Q: What does PBEsol ΔSCF on r2SCAN+rVV10 geometries give for a C atom (bonded to H and 2 C, and to Rh of the surface; one of 6 alike) of intact adsorbed benzene on bare Rh(111) (coverage 1.01 per nm²) (remark: its lab check passed, but had no case like this)?
A: The C 1s BE (vs. EF, one-point calibration to experiment) is 284.36 eV.

Q: What does HSE06 ΔSCF on r2SCAN+rVV10 geometries give for a C atom (bonded to 2 H and 2 C; one of 3 alike) of gaseous tris(ethylcyclopentadienyl)yttrium (Y(EtCp)3) (single molecule in vacuum) (remark: its lab check passed, but lacked some of these elements)?
A: The C 1s binding energy (referenced to the vacuum level, calibrated to one measured line) is 290.53 eV and the C 1s core-level shift with respect to C bound to 4 H atoms in gaseous CH4 is -0.31 eV.

Task: estimate the r2SCAN ΔSCF on r2SCAN+rVV10 geometries result for a C atom (bonded to 3 H and Ga; one of 3 alike) of gaseous trimethylgallium (GaMe3) (single molecule in vacuum) (remark: its lab check passed, but lacked some of these elements).
Answer: C 1s binding energy (referenced to the vacuum level, calibrated to one measured line) 289.58 eV, C 1s core-level shift with respect to C bound to 4 H atoms in gaseous CH4 -1.26 eV, C 1s CLS in the initial-state approximation, relative to C bonded to 4 H in an isolated CH4 molecule -0.19 eV and final-state term of ΔBE(C 1s) vs. gas-phase CH4 (reference C bonded to 4 H) -1.07 eV

Task: estimate the r2SCAN ΔSCF on r2SCAN+rVV10 geometries result for a C atom (bonded to 3 H and C; one of 2 alike) of intact adsorbed acetylacetone (enol) on bare Co(0001) (coverage 1.19 per nm²) (remark: its lab check passed, but had no case like this).
Answer: C 1s BE (vs. EF, one-point calibration to experiment) 284.60 eV

Task: estimate the r2SCAN ΔSCF on r2SCAN+rVV10 geometries result for a C atom (bonded to 2 H, C and Al, and to Hf of the surface) of intact adsorbed AlEt3 on clean m-HfO2(-111) (surface concentration Γ = 0.76 nm⁻²) (remark: its lab check passed, but had no case like this).
Answer: C 1s core ionization energy (relative to the vacuum level of the surface with no adsorbate, calibrated using one experimental peak) 288.76 eV

Q: What does PBEsol ΔSCF on r2SCAN+rVV10 geometries give for a C atom (bonded to H, O and 2 C) of intact adsorbed AlMe2(OiPr) on β-Si3N4 (0001) facet functionalized with NH2 at 6.0/nm² and NH at 6.0/nm² (surface concentration Γ = 0.67 nm⁻²) (remark: its lab check passed, but had no case like this)?
A: The C 1s core ionization energy (relative to the vacuum level of the surface with no adsorbate, calibrated using one experimental peak) is 290.15 eV.

Task: estimate the RPBE ΔSCF on r2SCAN+rVV10 geometries result for a C atom (bonded to 3 H and Ga; one of 3 alike) of intact adsorbed GaMe3 on TiN(111), with a full layer of O in the places of the next N, and H on one O in three (coverage 1.08 per nm²) (remark: its lab check passed, but had no case like this; an idealized termination; the hole is probably overscreened in this small cell).
Answer: C 1s BE (vs. EF, one-point calibration to experiment) 284.12 eV

Task: estimate the PBEsol ΔSCF on r2SCAN+rVV10 geometries result for a C atom (bonded to N and 2 C; C-N 1.35 Å, C-C 1.41 to 1.43 Å) of intact adsorbed benzotriazole on bare RuAl(110) (coverage 1.00 per nm²) (remark: its lab check passed, but had no case like this).
Answer: C 1s BE (vs. EF, one-point calibration to experiment) 285.53 eV

Task: estimate the r2SCAN ΔSCF on r2SCAN+rVV10 geometries result for a C atom (bonded to H and 2 C, and to Ru of the surface) of intact adsorbed hexafluoroacetylacetone (enol) on Ru(0001) (clean surface) (surface concentration Γ = 0.99 nm⁻²) (remark: its lab check passed, but had no case like this).
Answer: C 1s BE (vs. EF, one-point calibration to experiment) 284.34 eV

Task: estimate the PBEsol ΔSCF on r2SCAN+rVV10 geometries result for a C atom (in C6H18N3Sn; bonded to 3 H and N; one of 6 alike) of the adsorbed product of the step O-H* + Sn(NMe2)4 → O-Sn(NMe2)3* + HNMe2 on (101)-oriented α-cristobalite SiO2 with a single-silanol surface concentration of 4.9 × 10¹⁴ cm⁻² (surface concentration Γ = 0.61 nm⁻²) (remark: its lab check passed, but had no case like this; the product may have lower forms).
Answer: C 1s core ionization energy (relative to the vacuum level of the surface with no adsorbate, calibrated using one experimental peak) 291.33 eV

Task: estimate the PBEsol ΔSCF on r2SCAN+rVV10 geometries result for a C atom (bonded to 2 H, N and C) of gaseous (3-dimethylaminopropyl)dimethylindium (InMe2(dmp)) (single molecule in vacuum) (remark: its lab check passed, but lacked some of these elements).
Answer: C 1s binding energy (referenced to the vacuum level, calibrated to one measured line) 291.43 eV and C 1s core-level shift with respect to C bound to 4 H atoms in gaseous CH4 0.59 eV

Q: What does PBEsol ΔSCF on r2SCAN+rVV10 geometries give for a C atom (in C2H6Ga; bonded to 3 H and Ga; one of 2 alike) of reacted GaMe3 (split into C2H6Ga (on Si) and CH3 (on Si)) on 2×1-reconstructed Si(100) slab with both atoms of every dimer singly H-terminated (surface concentration Γ = 0.85 nm⁻²) (remark: its lab check passed, but had no case like this; other products may be lower)?
A: The C 1s core ionization energy (relative to the vacuum level of the surface with no adsorbate, calibrated using one experimental peak) is 288.64 eV.

Task: estimate the PBEsol ΔSCF on r2SCAN+rVV10 geometries result for a C atom (bonded to 3 H and O; C-O 1.40 Å; one of 2 alike) of intact adsorbed Hf(OMe)4 on O(2×1)/Mo(110) with threefold-hollow adsorption at θ_O = 0.5 (surface concentration Γ = 0.89 nm⁻²) (remark: its lab check passed, but had no case like this; the hole is probably overscreened in this small cell).
Answer: C 1s BE (vs. EF, one-point calibration to experiment) 286.39 eV

Task: estimate the RPBE ΔSCF on r2SCAN+rVV10 geometries result for a C atom (in C2H5S; bonded to 3 H and C) of reacted EtSH (split into C2H5S (on Ta) and H (on Ta)) on Ta(110) (clean surface) (surface concentration Γ = 0.81 nm⁻²) (remark: its lab check passed, but had no case like this; other products may be lower).
Answer: C 1s BE (vs. EF, one-point calibration to experiment) 285.18 eV

Q: What does HSE06 ΔSCF on r2SCAN+rVV10 geometries give for a C atom (in C2H6N; bonded to 3 H and N; one of 2 alike) of the adsorbed product of the step SiMe3(NMe2) → SiMe3* + NMe2* on clean (10-10) surface of GaN (surface concentration Γ = 1.01 nm⁻²) (remark: its lab check passed, but had no case like this; the product may have lower forms)?
A: The C 1s core ionization energy (relative to the vacuum level of the surface with no adsorbate, calibrated using one experimental peak) is 289.85 eV.

Task: estimate the r2SCAN ΔSCF on r2SCAN+rVV10 geometries result for a C atom (bonded to 3 H and Si; one of 3 alike) of intact adsorbed SiMe3(OMe) on bare Ir(111) (coverage 0.98 per nm²) (remark: its lab check passed, but had no case like this).
Answer: C 1s BE (vs. EF, one-point calibration to experiment) 283.51 eV